Calculated properties

- monoclinic K3Tl2PaSe6 (space group #12): r2SCAN+rVV10 reflectivity (450 nm) 24 %, reflectivity (550 nm) 23 %, reflectivity (633 nm) 24 %, reflectivity (650 nm) 24 %
- Nb3WMo (space group C2/m): DFT (r2SCAN) reflectivity (450 nm) 58 %, reflectivity (550 nm) 57 %, reflectivity (633 nm) 60 %, reflectivity (650 nm) 60 %
- orthorhombic HfNb2C3 (space group #71): DFT (r2SCAN) reflectivity (450 nm) 31 %, reflectivity (550 nm) 31 %, reflectivity (633 nm) 39 %, reflectivity (650 nm) 42 %
- LaSnSb2 (space group C2221): r2SCAN+rVV10 reflectivity (450 nm) 53 %, reflectivity (550 nm) 56 %, reflectivity (633 nm) 54 %, reflectivity (650 nm) 54 %
- SrNiPtGa2 (space group P4/nmm): DFT (r2SCAN) reflectivity (450 nm) 58 %, reflectivity (550 nm) 61 %, reflectivity (633 nm) 65 %, reflectivity (650 nm) 66 %
- rhombohedral ZnGa12Al6 (space group #148): DFT (r2SCAN) reflectivity (450 nm) 78 %, reflectivity (550 nm) 81 %, reflectivity (633 nm) 83 %, reflectivity (650 nm) 83 %
- rhombohedral V2Co3Ga2 (space group #166): DFT (r2SCAN) reflectivity (450 nm) 61 %, reflectivity (550 nm) 57 %, reflectivity (633 nm) 53 %, reflectivity (650 nm) 53 %
- tetragonal Fe5Zn4 (space group #139): DFT (r2SCAN) reflectivity (450 nm) 52 %, reflectivity (550 nm) 56 %, reflectivity (633 nm) 62 %, reflectivity (650 nm) 63 %
- hexagonal Hf4InSnB2 (space group #187): DFT (r2SCAN) reflectivity (450 nm) 43 %, reflectivity (550 nm) 45 %, reflectivity (633 nm) 49 %, reflectivity (650 nm) 50 %
- rhombohedral BiPt4Te8 (space group #166): r2SCAN+rVV10 reflectivity (450 nm) 53 %, reflectivity (550 nm) 56 %, reflectivity (633 nm) 57 %, reflectivity (650 nm) 57 %
- rhombohedral ScHf3Zr3N8 (space group #166): DFT (r2SCAN) reflectivity (450 nm) 17 %, reflectivity (550 nm) 14 %, reflectivity (633 nm) 21 %, reflectivity (650 nm) 20 %
- monoclinic Hf2CuGa2 (space group #12): DFT (r2SCAN) reflectivity (450 nm) 41 %, reflectivity (550 nm) 48 %, reflectivity (633 nm) 51 %, reflectivity (650 nm) 52 %